DFT results

When tetragonal In4GeSb2Te [I-42m] is calculated with r2SCAN+rVV10, the mean on-site interatomic force constant (IFC) for In is 109 N/m, the mean on-site interatomic force constant (IFC) for Ge is 150 N/m, the mean on-site interatomic force constant (IFC) for Sb is 132 N/m and the mean on-site interatomic force constant (IFC) for Te is 87 N/m.
We ran r2SCAN+rVV10 on orthorhombic AuInSnSe3 [Cmcm] and found that its mean on-site interatomic force constant (IFC) for Au is 98 N/m, its mean on-site interatomic force constant (IFC) for In is 100 N/m, its mean on-site interatomic force constant (IFC) for Sn is 66 N/m and its mean on-site interatomic force constant (IFC) for Se is 104 N/m.
When chalcopyrite CuBS2 is calculated with DFT-r2SCAN, the mean on-site interatomic force constant (IFC) for Cu is 88 N/m, the mean on-site interatomic force constant (IFC) for B is 214 N/m and the mean on-site interatomic force constant (IFC) for S is 234 N/m.
We ran DFT-r2SCAN on AlRuO4 [P21/c] and found that its mean on-site interatomic force constant (IFC) for Al is 253 N/m, its mean on-site interatomic force constant (IFC) for Ru is 571 N/m and its mean on-site interatomic force constant (IFC) for O is 260 N/m.
When LiBiPd2O4 [P4/nmm] is calculated with DFT-r2SCAN, the mean on-site interatomic force constant (IFC) for Li is 81 N/m, the mean on-site interatomic force constant (IFC) for Bi is 205 N/m, the mean on-site interatomic force constant (IFC) for Pd is 346 N/m and the mean on-site interatomic force constant (IFC) for O is 212 N/m.
When monoclinic Ba2Ni(BO3)2 [C2/m] is calculated with r2SCAN+U, the mean on-site interatomic force constant (IFC) for Ba is 126 N/m, the mean on-site interatomic force constant (IFC) for Ni is 152 N/m, the mean on-site interatomic force constant (IFC) for B is 582 N/m and the mean on-site interatomic force constant (IFC) for O is 280 N/m.
When rhombohedral Sc6TaO12 [R-3] is calculated with DFT-r2SCAN, the mean on-site interatomic force constant (IFC) for Sc is 177 N/m, the mean on-site interatomic force constant (IFC) for Ta is 220 N/m and the mean on-site interatomic force constant (IFC) for O is 183 N/m.
We ran r2SCAN+rVV10 on cubic ordered In0.25Ga0.75Sb [P-43m] and found that its mean on-site interatomic force constant (IFC) for In is 131 N/m, its mean on-site interatomic force constant (IFC) for Ga is 121 N/m and its mean on-site interatomic force constant (IFC) for Sb is 146 N/m.
When LiCaVF6 [P312] is calculated with r2SCAN+U, the mean on-site interatomic force constant (IFC) for Li is 53 N/m, the mean on-site interatomic force constant (IFC) for Ca is 141 N/m, the mean on-site interatomic force constant (IFC) for V is 427 N/m and the mean on-site interatomic force constant (IFC) for F is 110 N/m.
When monoclinic InAlCrF6 [C2] is calculated with r2SCAN+U, the mean on-site interatomic force constant (IFC) for In is 27 N/m, the mean on-site interatomic force constant (IFC) for Al is 375 N/m, the mean on-site interatomic force constant (IFC) for Cr is 221 N/m and the mean on-site interatomic force constant (IFC) for F is 127 N/m.
When Mn4SiO4(TeO3)Br2 [P21/m] is calculated with r2SCAN+U+rVV10, the mean on-site interatomic force constant (IFC) for Mn is 136 N/m, the mean on-site interatomic force constant (IFC) for Si is 699 N/m, the mean on-site interatomic force constant (IFC) for O is 244 N/m, the mean on-site interatomic force constant (IFC) for Te is 413 N/m and the mean on-site interatomic force constant (IFC) for Br is 57 N/m.
We ran r2SCAN+rVV10 on monoclinic BaRuCl6 [C2/c] and found that its mean on-site interatomic force constant (IFC) for Ba is 65 N/m, its mean on-site interatomic force constant (IFC) for Ru is 306 N/m and its mean on-site interatomic force constant (IFC) for Cl is 87 N/m.
We ran DFT-r2SCAN on tetragonal BaMnPF [P4/nmm] and found that its mean on-site interatomic force constant (IFC) for Ba is 97 N/m, its mean on-site interatomic force constant (IFC) for Mn is 111 N/m, its mean on-site interatomic force constant (IFC) for P is 113 N/m and its mean on-site interatomic force constant (IFC) for F is 65 N/m.
We ran DFT-r2SCAN on Ba3Ir2H12 [P-3m1] and found that its mean on-site interatomic force constant (IFC) for Ba is 75 N/m, its mean on-site interatomic force constant (IFC) for Ir is 506 N/m and its mean on-site interatomic force constant (IFC) for H is 92 N/m.
We ran DFT-r2SCAN on hexagonal K6MgO4 [P63mc] and found that its mean on-site interatomic force constant (IFC) for K is 50 N/m, its mean on-site interatomic force constant (IFC) for Mg is 192 N/m and its mean on-site interatomic force constant (IFC) for O is 88 N/m.
When Zn3Mn9O16 [P-4m2] is calculated with r2SCAN+U, the mean on-site interatomic force constant (IFC) for Zn is 154 N/m, the mean on-site interatomic force constant (IFC) for Mn is 309 N/m and the mean on-site interatomic force constant (IFC) for O is 208 N/m.
We ran DFT-r2SCAN on aluminogermanate sodalite Na4Al3Ge3O12Br and found that its mean on-site interatomic force constant (IFC) for Na is 51 N/m, its mean on-site interatomic force constant (IFC) for Al is 467 N/m, its mean on-site interatomic force constant (IFC) for Ge is 637 N/m, its mean on-site interatomic force constant (IFC) for O is 301 N/m and its mean on-site interatomic force constant (IFC) for Br is 35 N/m.
When monoclinic Mn(H2SO4)2(HSO4)2 [P21/c] is calculated with r2SCAN+U+rVV10, the mean on-site interatomic force constant (IFC) for Mn is 141 N/m, the mean on-site interatomic force constant (IFC) for H is 201 N/m, the mean on-site interatomic force constant (IFC) for S is 1287 N/m and the mean on-site interatomic force constant (IFC) for O is 429 N/m.
We ran DFT-r2SCAN on cubic ordered Mg0.75Hg0.25S [P-43m] and found that its mean on-site interatomic force constant (IFC) for Mg is 111 N/m, its mean on-site interatomic force constant (IFC) for Hg is 73 N/m and its mean on-site interatomic force constant (IFC) for S is 124 N/m.
When trigonal Er2O2Se [P-3m1] is calculated with DFT-r2SCAN, the mean on-site interatomic force constant (IFC) for Er is 219 N/m, the mean on-site interatomic force constant (IFC) for O is 175 N/m and the mean on-site interatomic force constant (IFC) for Se is 123 N/m.
We ran r2SCAN+rVV10 on trigonal Rb2LiRhBr6 [P-3m1] and found that its mean on-site interatomic force constant (IFC) for Rb is 18 N/m, its mean on-site interatomic force constant (IFC) for Li is 27 N/m, its mean on-site interatomic force constant (IFC) for Rh is 265 N/m and its mean on-site interatomic force constant (IFC) for Br is 69 N/m.
We ran DFT-r2SCAN on monoclinic Y2MnScS6 [P21/c] and found that its mean on-site interatomic force constant (IFC) for Y is 112 N/m, its mean on-site interatomic force constant (IFC) for Mn is 135 N/m, its mean on-site interatomic force constant (IFC) for Sc is 141 N/m and its mean on-site interatomic force constant (IFC) for S is 113 N/m.
We ran DFT-r2SCAN on Ca2YSbO6 [R-3] and found that its mean on-site interatomic force constant (IFC) for Ca is 118 N/m, its mean on-site interatomic force constant (IFC) for Y is 267 N/m, its mean on-site interatomic force constant (IFC) for Sb is 601 N/m and its mean on-site interatomic force constant (IFC) for O is 192 N/m.
When orthorhombic KNH2SO3 [Pbcm] is calculated with DFT-r2SCAN, the mean on-site interatomic force constant (IFC) for K is 40 N/m, the mean on-site interatomic force constant (IFC) for N is 712 N/m, the mean on-site interatomic force constant (IFC) for H is 265 N/m, the mean on-site interatomic force constant (IFC) for S is 1236 N/m and the mean on-site interatomic force constant (IFC) for O is 370 N/m.